- reaction Ru(CH3CH)Cp(CO)2* → RuCp(CO)2* + CH3CH* on Ru(0001): optB88-vdW//rev-vdW-DF2 (remark: this method puts whole depositions too far uphill) Δ$_{r}$E for separately adsorbed species -0.92 eV